rev-vdW-DF2//r2SCAN+rVV10 predicts that the reaction Zr* + 4 F* + 2 Ga(NMe2)3(g) → Zr vacancy + ZrF2(NMe2)2(g) + 2 GaF(NMe2)2(g) at a top Zr atom (originally bonded to 6 F) on β-ZrF₄ (100) facet (surface area of 1.54 nm² per cell) (remark: r2SCAN+rVV10 missed its lab check on which materials etch) has a net reaction energy per atom removed of 3.40 eV. RPBE//r2SCAN+rVV10 gives the reaction Al* + 3 F* + 3 Hacac(g) → Al vacancy + Al(acac)3(g) + 3 HF(g) at a top Al atom (originally bonded to 3 F and 3 O) on fluorinated α-Al2O3(0001), with 10.2 F per nm² (in a rebuilt form of the surface, 1.37 nm² cell) (remark: r2SCAN+rVV10 missed its lab check on which materials etch; the starting site has a lower form; the surface has many rebuilt forms, and lower ones may exist) a net reaction energy per atom removed of 2.64 eV. HSE06-D3(BJ)//r2SCAN+rVV10 gives the reaction Al* + 3 F* + C2H6(g) → Al vacancy + AlF2(C2H5)(g) + HF(g) at a top Al atom (originally bonded to 5 F) on 5-coordinate surface site on α-AlF₃(01-12) (surface area of 1.92 nm² per cell) (remark: r2SCAN+rVV10 missed its lab check on which materials etch) a net reaction energy per atom removed of 6.96 eV. RPBE//r2SCAN+rVV10 gives the reaction Zr* + 4 F* + 2 iPrOH(g) → Zr vacancy + ZrF2(OiPr)2(g) + 2 HF(g) at a top Zr atom (originally bonded to 6 F) on β-ZrF₄ (100) facet (surface area of 1.54 nm² per cell) (remark: r2SCAN+rVV10 missed its lab check on which materials etch) a net reaction energy per atom removed of 1.59 eV. ωB97M-V//r2SCAN+rVV10 gives the reaction Hf* + 4 F* + 2 Zn(C2H5)2(g) → Hf vacancy + HfF2(C2H5)2(g) + 2 ZnF(C2H5)(g) at a top Hf atom (originally bonded to 5 F and 1 O) on amorphous HfO2 with 6.7 F per nm² (1.19 nm² cell) (remark: r2SCAN+rVV10 missed its lab check on which materials etch; one patch of a glass that a learned potential made; the surface is metastable, as it has a lower form) a net reaction energy per atom removed of 6.71 eV.